Simulation summary

Q: What does DFT-LDA give for tetragonal (P42/nmc) HfO2 with Y on 6.25% of the cation sites and W on 3.12% of the cation sites (stress-free, one quasi-random Hf29Y2WO64 cell) (remark: not checked against measurements; the tetragonal cell has distorted in this method)?
A: The shortest lattice parameter of the pseudocubic cell is 5.044 Å, the second-longest pseudocubic lattice parameter is 5.063 Å and the longest pseudocubic lattice constant is 5.068 Å.

Q: What does DFT-LDA give for monoclinic (P21/c) HfO2 with Mg on 3.12% of the cation sites, compensating vacancies on 1.56% of the O sites and uncompensated vacancies on 3.12% of the O sites (stress-free, one quasi-random Hf31MgO61 cell) (remark: not checked against measurements)?
A: The shortest lattice parameter of the pseudocubic cell is 5.046 Å, the second-longest pseudocubic lattice parameter is 5.130 Å and the longest pseudocubic lattice constant is 5.197 Å.

Task: estimate the r2SCAN+rVV10 result for tetragonal (P42/nmc) HfO2:Tm with Tm at a cation-site fraction of 6.25% and compensating V_O at an O-site fraction of 1.56% (stress-free, one quasi-random Hf30Tm2O63 cell) (remark: not checked against measurements).
Answer: shortest lattice parameter of the pseudocubic cell 5.062 Å, second-longest pseudocubic lattice parameter 5.068 Å and longest pseudocubic lattice constant 5.151 Å

Q: What does DFT-LDA give for magnesium-doped HfO2, antipolar orthorhombic phase (Pbca), 3.12% of cation sites doped, 1.56% of oxygen sites vacant as compensation (clamped to the polar phase's (001) plane at +2% biaxial strain, in its own lowest orientation, one quasi-random Hf31MgO63 cell) (remark: not checked against measurements)?
A: The shortest lattice parameter of the pseudocubic cell is 4.874 Å, the second-longest pseudocubic lattice parameter is 5.075 Å and the longest pseudocubic lattice constant is 5.277 Å.

Task: estimate the r2SCAN+rVV10 result for antipolar orthorhombic (Pbca) Hf0.5Zr0.5O2 with Mg on 6.25% of the cation sites and compensating vacancies on 3.12% of the O sites (clamped to the polar phase's (111) plane at 0% biaxial strain, in its own lowest orientation, one quasi-random Hf15Zr15Mg2O62 cell) (remark: not checked against measurements).
Answer: shortest lattice parameter of the pseudocubic cell 5.014 Å, second-longest pseudocubic lattice parameter 5.087 Å and longest pseudocubic lattice constant 5.217 Å

Q: What does DFT-LDA give for antipolar orthorhombic (Pbca) Hf0.75Zr0.25O2 with Si on 3.12% of the cation sites (stress-free, one quasi-random Hf23Zr8SiO64 cell) (remark: not checked against measurements)?
A: The shortest lattice parameter of the pseudocubic cell is 4.948 Å, the second-longest pseudocubic lattice parameter is 5.006 Å and the longest pseudocubic lattice constant is 5.169 Å.

Q: What does GGA-PBEsol give for HfO2 in the non-polar Pbcn orthorhombic phase with Sr at 3.12% of the cation sites and O vacancies at 1.56% (charge-compensating) plus 3.12% (uncompensated) of the O sites (stress-free, one quasi-random Hf31SrO61 cell) (remark: not checked against measurements; an electronic state is unsure)?
A: The shortest lattice parameter of the pseudocubic cell is 4.936 Å, the second-longest pseudocubic lattice parameter is 5.190 Å and the longest pseudocubic lattice constant is 5.663 Å.

Task: estimate the r2SCAN+rVV10 result for gallium and vanadium co-doped ZrO2, monoclinic P21/c polymorph, 9.38% and 9.38% of cation sites respectively (stress-free, one quasi-random Zr26Ga3V3O64 cell) (remark: not checked against measurements).
Answer: shortest lattice parameter of the pseudocubic cell 5.094 Å, second-longest pseudocubic lattice parameter 5.098 Å and longest pseudocubic lattice constant 5.364 Å